| compound | symmetry | system | theory | result |
|---|---|---|---|---|
| hexagonal Sb2Te | P-3m1 | -0.75% biaxial strain in the (10-10) plane | rVV10 | N(E) within ~0.2 eV of E$_{F}$ 0.060 states/eV per atom; energy relative to the unstrained structure 0.718 meV/atom; average in-plane normal stress (+ tensile, − compressive) -0.454 GPa |
| Hf$_{4}$Ni$_{4}$AlGaSb$_{2}$ | I$\bar{4}$ | - | HSE06 | highest Γ-point phonon frequency of the simulation cell 328.0 1/cm; Hf$_{2}$Ni$_{2}$AlSb–Hf$_{2}$Ni$_{2}$GaSb mixing energy (I$\bar{4}$2d endmembers as reference) 0.198 meV/atom |